DFT results

| Formula | Symmetry | System | Functional | Remark | Result |
|---|---|---|---|---|---|
| θ-TaN | #187 | interstitial C diffusion, path: the lowest for long-range travel | r2SCAN | a rival form or path lies close; not checked against measurements | pressure derivative of the migration barrier, dE_m/dP -1.1 Å^3; ∂E_m/∂ε_biax in the (001) plane, tensile strain positive -156 meV/%; lower limit over orientations of the slope of hopping barrier versus tensile strain, uniaxial loading along [100] -126 meV/%; highest change in migration barrier per unit tensile strain over all orientations, uniaxial stress along [100] -20 meV/% |
| bare TiN(100) | - | reaction Ru(tmm)(CO)3 → Ru(tmm)(CO)2* + CO* (Ru(tmm)(CO)3 = tricarbonyl(trimethylenemethane)ruthenium) at a full inhibitor layer of butyltrihydroxysilane (bound by Si(nBu)(OH)3 → SiC4H11O3* + ½ H2; 5.6 per nm²), 1.78 nm² cell, gas at 10 Pa | transition-state theory on rev-vdW-DF2//r²SCAN+rVV10 | not checked against measurements; a surface atom is drawn up, over an unknown barrier; from a constrained structure, not a true saddle; its electronic state is in doubt; the final products' energy is unknown; with estimated vibrations | log10 of the net turnover frequency in s⁻¹ at 150 °C, neglecting competing reactions -121.5; log10 of the net turnover frequency in s⁻¹ at 250 °C, neglecting competing reactions -98.7; log10 of the net turnover frequency in s⁻¹ at 350 °C, neglecting competing reactions -83.2 |
| Al₃Zr | #139 | Si_Al defect, Al site (4e) in the ZrAl3-type structure | PBEsol | not checked against measurements | defect formation energy relative to the lowest-energy Si site at the Al-rich limit where a native defect becomes spontaneous 0.00 eV; defect formation energy relative to the lowest-energy Si site at the Zr-rich limit where a native defect becomes spontaneous 0.00 eV; defect formation energy relative to the lowest-energy Si site, with chemical potentials halfway between their extremes 0.00 eV |
| nitrogen at the coincidence interface joining the (111) face of copper to the tantalum-terminated (0001) face of trigonal Ta₂N | - | area per solute 0.72 nm², supercell with 13:9 surface cells, rotation angle 13.9°, in-plane strains in Ta₂N of -1.2% and -1.2% | PBEsol | the same calculation in r2SCAN missed its lab check; an idealized interface, with no sites tried inside the Ta2N; the conductor would break within itself first | ΔW_sep per solute atom (Rice-Wang), solute on the Ta₂N fracture surface, negative for embrittlement -1.82 eV |
| Pt(PF₃)₃ on the silicon-terminated PtSi(011) surface, Miller index referred to axes b < a < c | - | - | optB88-vdW//rev-vdW-DF2 | the same calculation in rev-vdW-DF2 missed its lab check | formation energy w.r.t. Pt(s) + HF(g) + PH₃(g) + H₂(g) -7.26 eV |
| cubic diamond (C) | - | Hᵢ–N_C pair, charge +1, spin 1/2, about C3v symmetry, nucleus: C with 4 C at 1.48 to 1.55 Å, 1.48 Å from the atom with the most spin, mean of 3 alike | PBEsol on HSE06 geometries | - | isotropic ¹³C hyperfine coupling constant -13.3 MHz; axial component b of the carbon-13 hyperfine tensor (A∥ = a + 2b) 2.55 MHz; net spin within the atom's Voronoi cell 0.012 electrons |
| a-MoO₃ with 4.1 OH/nm² (Mo native oxide model) | - | reaction Hacac → acac* + H* (by O-H scission; Hacac = acetylacetone (enol)), supercell area of 1.46 nm² | optB88-vdW//r²SCAN+rVV10 | r2SCAN+rVV10 missed its lab check on barriers; one patch of a glass that a learned potential made | ΔE‡ relative to the separated reactants -0.67 eV |
| SnF₂ + Cl⁻ channel of DEA to gaseous SnF₂Cl | - | - | r²SCAN-D4//ωB97X-D3(BJ) | not checked against measurements | thermodynamic threshold energy at 0 K -1.80 eV |
| the reaction RhH* + H* → Rh* + H2* on Si-terminated MnP-type RhSi(011) (axes b < a < c) | - | - | optB88-vdW//rev-vdW-DF2 | this method puts whole depositions too far uphill | energy of reaction with all species adsorbed separately 0.65 eV |
| amorphous In-Ga-Zn oxide (In:Ga:Zn = 2:1:1) | - | O atom (bonded to 1 Ga and 2 Zn; 2.59 Å from the defect) at interstitial H (charge -1; as a hydroxyl; nearest metals Zn at 2.1 Å, Zn at 2.3 Å, Ga at 2.3 Å, In at 2.7 Å and In at 3.0 Å) | HSE06 on r²SCAN geometries | such values missed their lab check; a learned potential made the glass; it may ionize in a larger cell; metals trap two of the electrons, and in HSE06 such forms are almost never as stable as charge +1; the sign means little, as η is near 1 | ¹⁷O QCC (C_Q) 4.85 MHz |
| MoSi₂ | #139 | dissolved Cu, rich conditions defined by equilibrium with the elemental solids or by vacancy formation energies falling to zero, other intermetallic or compound phases disregarded | optB86b-vdW on r²SCAN geometries | the same calculation in r2SCAN missed its lab check; may not be converged with the cell's size; this route is in doubt | Q (V_Mo mechanism, equilibrium, Mo-rich, from the most stable site) 11.79 eV; equilibrium activation energy Q for diffusion via Si vacancies in the Mo-rich limit, measured from its lowest-energy site 2.54 eV; equilibrium activation energy Q for diffusion via Mo vacancies in the Si-rich limit, measured from its lowest-energy site 8.35 eV; Q (V_Si mechanism, equilibrium, Si-rich, from the most stable site) 3.23 eV |
| Si₃H₈ surface species on a CoSi₂(111) slab with silicon termination | - | - | detailed balance with unit sticking on rev-vdW-DF2 | this method missed its lab check on binding energies; an adsorbed state has a lower form, perhaps behind a barrier | log10 k_des (s⁻¹) at 200 °C 11.6; log10 k_des (s⁻¹) at 300 °C 12.3; log10 k_des (s⁻¹) at 400 °C 12.9 |
| clean W(110) surface | - | reaction SiMe2(nBu)(NMe2) → SiMe2(nBu)* + NMe2* (SiMe2(nBu)(NMe2) = butyl(dimethylamino)dimethylsilane), 1.13 nm² periodic slab, gas held at 10 Pa | transition-state theory on optB88-vdW//r²SCAN+rVV10 | r2SCAN+rVV10 missed its lab check on sticking probabilities; a lower path may exist; crowded by its periodic images; the product can fall back, so it assumes a further step that takes 1 s; with estimated vibrations | log10 of the net turnover frequency in s⁻¹ at 150 °C, neglecting competing reactions 1.4; log10 of the net turnover frequency in s⁻¹ at 250 °C, neglecting competing reactions -1.0; log10 of the net turnover frequency in s⁻¹ at 350 °C, neglecting competing reactions -3.6; log10 of the net turnover frequency in s⁻¹ at 450 °C, neglecting competing reactions -5.5 |
| an O vacancy with added N near the interface of amorphous SiO2 on amorphous InGaZnO4 | - | 2.2 Å into the amorphous InGaZnO4 from interface 1 | r2SCAN | one site in one model; a metastable level in HSE06; the glass itself may hold the carrier; a nearby site is lower; a lower state of another sort isn't counted; includes a wider rearrangement of the stack; the same calculation in HSE06 missed its lab check | E_t − E_v (+3/+2), a-InGaZnO₄ 0.38 eV |
| acetic acid adsorbed on bare AlN(10-10) | - | coverage 1.08 per nm², intact | HSE06-D3//r²SCAN+rVV10 | not checked against measurements; at best metastable, as a reacted form is lower in r2SCAN+rVV10 | E_ads (negative for stable adsorption) -2.40 eV |
| rutile TiO₂ supercell (16 formula units) containing 1 oxygen vacancy and 2 Al substituting for Ti | - | most energetically favorable configuration examined, (100) film with +1% biaxial misfit strain, symmetry P1, ideal rutile parent-cell axes | PBEsol | not checked against measurements; the rutile cell can't hold a distortion that may lower it | a-axis length 4.529 Å; b 4.626 Å; lattice parameter c 2.962 Å; V/f.u. 31.02 Å^3; largest departure of a unit-cell angle from 90° 1.1 deg |